Calculated properties

compound & space group & system & theory & electron affinity [eV] & measured \\
\hline
zinc-blende AsGa(110) surface & - & slab thickness = 8.0 Å & r²SCAN & 3.92 & electron affinity 4.07 eV (single crystal, (110) face, photoelectric threshold minus gap) \\
hexagonal-diamond Ge(11-20) surface & P6$_{3}$/mmc & H-passivated thin film, t = 8.0 Å & r²SCAN & 3.06 & - \\